Crystal & Space group & System & Method & Remark & Result \\
\hline
Ti4AuAsN2 & P-6m2, #187 & - & hybrid DFT (HSE06) & - & density of states within about 0.4 eV of the Fermi energy 0.339 states/eV per atom \\
CsTl2H3F6 & C2/m, #12 & - & WC & - & V/N 20.2 Å^3/atom \\
RhSnTe & P21/c & - & r2SCAN+rVV10 & - & V/N 22.3 Å^3/atom \\
YGeS & I4/mmm, #139 & - & PET-OMat-S (machine-learned potential) & - & single-crystal elastic constant C44 38.29 GPa; VRH Poisson's ratio 0.221; longitudinal sound velocity v_l (polycrystalline) 5.245 km/s; isotropic aggregate V_S 3.139 km/s; Debye temperature (elastic) 374.1 K \\
CrAl3 (0001) & P63/mmc, #194 & 9.1 Å thick layer & DFT-PBEsol & - & density of states within about 0.2 eV of the Fermi energy 0.540 states/eV per atom; spin polarisation of the electronic states near the Fermi level 17.78 %; maximum site-projected spin moment 2.161 μ_B; magneto-crystalline anisotropy energy per atom (positive values indicate an easy axis) 0.022 meV/atom; MCA energy per film area (positive: easy axis, negative: easy plane) 0.226 mJ/m²; m_L (most magnetic element) -0.006 μ_B \\
CoNi5 & Cmmm & - & SevenNet-0 (machine-learned potential) & - & Hill-averaged shear modulus G_H 78.90 GPa; VRH Young's modulus 211.5 GPa; VRH Poisson's ratio 0.340; longitudinal sound velocity v_l (polycrystalline) 6.023 km/s; isotropic aggregate V_S 2.964 km/s; Debye temperature (elastic) 447.4 K \\
MgNi6In5 (100) & C2/m, #12 & 13.1 Å thick layer & hybrid DFT (HSE06) & - & density of states within about 0.2 eV of the Fermi energy 0.411 states/eV per atom \\
SrAg2GaSn & Imm2 & - & BLYP & - & density of states within about 0.2 eV of the Fermi energy 0.479 states/eV per atom \\
Mo2Rh2Pt5 & C2/m & (001) surface, 15.6 Å film & hybrid DFT (HSE06) & - & electron work function 4.96 eV \\
lithium orthoniobate & I-43m, #217 & N replacing O (next to 3 Li and 3 Nb), 1-in-16 replacement & CAM-B3LYP & doubtful & calculated max. energy gap near E_F 5.380 eV \\
HgTe & F-43m & Zr substituting for Hg, 1 in 16 & DFT (r2SCAN) & doubtful: the moment doesn't fit the electron count, so bands are partly filled on this k-mesh & cell spin magnetic moment 1.75 μ_B; maximum site-projected spin moment 0.831 μ_B \\
Cs2KMoBr6 & Fm-3m, #225 & - & DFT (LDA) & - & V/N 32.3 Å^3/atom \\